formula  space group  case  method  remark  result
Zr4GaPN2  P-6m2, hexagonal  O replacing N, substituted fraction x = 1/8  r2SCAN+D3(BJ)-ATM  -  density of states within about 0.4 eV of the Fermi energy 0.318 states/eV per atom
L12 zirconium trialuminide  Pm-3m, cubic  -  N12  -  density of states within about 0.4 eV of the Fermi energy 0.421 states/eV per atom
TiCoAl  Cmcm, orthorhombic  neutral Al vacancy, 36-site supercell  HSE12s  -  density of states within about 0.4 eV of the Fermi energy 0.414 states/eV per atom
Y4AsSe3  Cmmm, orthorhombic  -  r²SCAN  -  density of states within about 0.4 eV of the Fermi energy 0.419 states/eV per atom
Y3Rh2NiIn3  P31m  Sc substituting for Y, 1 in 9  HSE06  -  density of states within about 0.4 eV of the Fermi energy 0.506 states/eV per atom
CrPd6Zn  Pmmm, orthorhombic  Ni replacing Pd (next to 2 Cr, 8 Pd and 2 Zn), substituted fraction x = 1/24  r²SCAN  -  density of states within about 0.4 eV of the Fermi energy 0.878 states/eV per atom; degree of spin polarisation around EF -9.63 %; largest on-site spin moment 3.469 μB
Ti2CoNi3Al10  Amm2, orthorhombic  -  PBEsol  -  density of states within about 0.4 eV of the Fermi energy 0.373 states/eV per atom; Γ-point frequency of the computational cell's topmost phonon branch 422.6 1/cm; energy relative to the composition-weighted average of TiNi2Al5 and TiCo2Al5 in their I4/mmm forms -0.77 meV per atom
Y2Co3Rh  R-3m, rhombohedral  -  SOGGA11  not the ground state  density of states within about 0.4 eV of the Fermi energy 1.196 states/eV per atom; degree of spin polarisation around EF -42.52 %; largest on-site spin moment 1.238 μB
AuCuSn2  R-3, rhombohedral  Co replacing Cu (next to 1 Au, 1 Cu and 6 Sn), substituted fraction x = 1/6  PBEsol  -  density of states within about 0.4 eV of the Fermi energy 0.383 states/eV per atom
IrO2  P42/mnm  -  LDA  -  density of states within about 0.4 eV of the Fermi energy 0.467 states/eV per atom
Zr6B3N2  C2/m, monoclinic  -  r²SCAN  -  density of states within about 0.4 eV of the Fermi energy 0.384 states/eV per atom
WPt2Si3  Pmc21, orthorhombic  -  optB86b-vdW  -  density of states within about 0.4 eV of the Fermi energy 0.216 states/eV per atom
MgTi2C  R3m  N substituting for C, 1 in 7  HSE06  -  density of states within about 0.4 eV of the Fermi energy 0.452 states/eV per atom
KNa2NiO2  I4/mmm, tetragonal  neutral K vacancy, 30-site supercell  r2SCAN+rVV10  doubtful: the average over energy may be far from the value at the Fermi level itself, and can even change the other way  density of states within about 0.4 eV of the Fermi energy 0.279 states/eV per atom; degree of spin polarisation around EF -98.77 %
TaMo3Se7Te  Cm, monoclinic  -  rVV10  doubtful: it relaxed to a cell whose proportions differ from the given one's by over 8%  density of states within about 0.4 eV of the Fermi energy 0.400 states/eV per atom
Cr2AlB2 MAB phase  -  vanadium replacing Cr, 25% V substitution  rev-vdW-DF2  -  density of states within about 0.4 eV of the Fermi energy 0.704 states/eV per atom
CrPdAu2  P4/mmm  -  optB86b-vdW  -  density of states within about 0.4 eV of the Fermi energy 0.697 states/eV per atom; degree of spin polarisation around EF 78.48 %; largest on-site spin moment 3.611 μB
Nb3Rh  Pm-3n, cubic  Pd replacing Nb, substituted fraction x = 1/24  r2SCAN-L  -  density of states within about 0.4 eV of the Fermi energy 0.914 states/eV per atom
A15 Ti3Ir  -  Ga replacing Ti, substituted fraction x = 1/24  HSE06  -  density of states within about 0.4 eV of the Fermi energy 0.764 states/eV per atom
B2 ruthenium aluminide  -  -  r2SCAN+SOC  -  density of states within about 0.4 eV of the Fermi energy 0.738 states/eV per atom
FePtCu2  I-4m2  neutral Fe vacancy, 32-atom cell  PBEsol  -  density of states within about 0.4 eV of the Fermi energy 0.671 states/eV per atom; degree of spin polarisation around EF -54.23 %; total magnetization of the cell 23.91 μB; largest on-site spin moment 3.007 μB
Ca6VO8  Fm-3m, cubic  -  OFR2  doubtful: the average over energy may be far from the value at the Fermi level itself, and can even change the other way  density of states within about 0.4 eV of the Fermi energy 0.269 states/eV per atom
Ti4Nb3Pt2  P-3m1, trigonal  neutral Nb vacancy (14-fold site), 36-site supercell  HSE06  -  density of states within about 0.4 eV of the Fermi energy 0.541 states/eV per atom
SrMg2YAu4  R-3m, rhombohedral  -  optB88-vdW  -  density of states within about 0.4 eV of the Fermi energy 0.496 states/eV per atom
HfVPd3Te10  P1, triclinic  -  r²SCAN  -  density of states within about 0.4 eV of the Fermi energy 0.433 states/eV per atom; degree of spin polarisation around EF 12.37 %; largest on-site spin moment 1.519 μB
ScTiAl6  P4/mmm, tetragonal  neutral Ti vacancy, 64-site supercell  PBEsol  -  density of states within about 0.4 eV of the Fermi energy 0.391 states/eV per atom
Mn3CrGa2  Amm2, orthorhombic  -  TPSS  -  density of states within about 0.4 eV of the Fermi energy 0.870 states/eV per atom
Co7Cu3  P3m1, trigonal  -  HISS  doubtful: the cell isn't fully relaxed  density of states within about 0.4 eV of the Fermi energy 0.321 states/eV per atom; degree of spin polarisation around EF -31.86 %; largest on-site spin moment 2.176 μB
CoPt3Ni2  C2/m, monoclinic  -  BEEF-vdW  -  density of states within about 0.4 eV of the Fermi energy 1.284 states/eV per atom; degree of spin polarisation around EF -47.58 %; largest on-site spin moment 1.952 μB
Ba2RuRhGe2  P-4m2, tetragonal  -  r²SCAN  -  density of states within about 0.4 eV of the Fermi energy 0.529 states/eV per atom
W13Cr3  Amm2, orthorhombic  -  PBEsol  -  density of states within about 0.4 eV of the Fermi energy 0.604 states/eV per atom
LaRh2PtB  P4/mmm  neutral Pt vacancy, 30-atom cell  PBEsol  -  density of states within about 0.4 eV of the Fermi energy 0.236 states/eV per atom